Compound  Space group  Theory  Result
TlBi₂CuSe₄  R3m, #160  HSE06  computed minimum direct energy gap 0.67 eV
LaLuCu₄  P6/mmm, #191  r2SCAN  crystal density 8.38 g/cm³; formation energy with respect to competing phases 4 meV per atom; E_coh 4.20 eV atom⁻¹; density of states at the Fermi level 0.50 per eV per atom
SnSi4O(AsO4)6  R-3  r2SCAN  mean atomic volume 14 Å3/atom
TDMAT at 150 °C  -  B3LYP-D3(BJ) energies with OrbMol vibrations in transition-state theory  log₁₀(selectivity for oxide) 8.82
Zn₂P₂SeS₅ (001) surface  P1̄, #2  band alignment (HSE06, as a correction to r2SCAN+rVV10)  HER driving force of conduction-band electrons at pH 7 from HSE06 0.64 eV; OER driving force of photogenerated holes at pH 7 from HSE06 1.23 eV; limiting overpotential available for splitting neutral water on the most stable crystal face at the HSE06 level 0.64 eV
La₃WO₆Cl₃  P6₃/m, #176  r2SCAN  E_f -3.2 eV atom⁻¹
BaAlSi  P6̄m2, #187  r2SCAN  E_f -0.5 eV atom⁻¹
BaLaGe (101) surface  Pnma, #62  RPBE  DFT-RPBE NH₃ dissociation barrier starting from the gas-phase molecule 0.28 eV; DFT-RPBE NH₃ dissociation barrier relative to the adsorbed molecule 0.78 eV; NH₃ dissociation TS energy (RPBE) 0.28 eV; RPBE E_ads(NH₃, molecular) -0.50 eV; RPBE dissociative adsorption energy of NH₃ (adjacent fragments) -1.99 eV
Si: the Si(001) surface with 2 O and 4 H added, and 2 Si removed, structure 54592c  -  Ours   (PBEsol)  energy relative to the initial configuration -0.51 eV
GaAs:Ge (50% GaSb, [Ge] = 10^18.43 cm⁻³, growth temperature 500 °C, anion share 0.06)  -  VASP (PBEsol)  base-10 logarithm of the hole concentration per cm³ 18.61; decimal logarithm of the solubility in atoms per cubic centimetre 20.25; supersaturation in energy terms -0.541 eV
Cl–Si–NH–Si–Cl dimers  -  PBE  strain and steric energy 0.67 eV per dimer; ionization potential (IP) 5.26 eV
CsNi₄S₄  Cmmm, #65  PBE  E_f -0.5 eV atom⁻¹
defect chalcopyrite ZnGa₂Te₄  -  r2SCAN+rVV10  E_f -0.4 eV atom⁻¹
Rb₂HgF₄  I4/mmm, #139  rev-vdW-DF2  crystal density 5.07 g/cm³; formation energy with respect to competing phases 9 meV per atom
LiGaO₂  I4₁/amd, #141  r2SCAN  E_f -2.1 eV atom⁻¹
YOI  P4/nmm  DD-r2SCANH with spin-orbit coupling  computed band gap 5.1 eV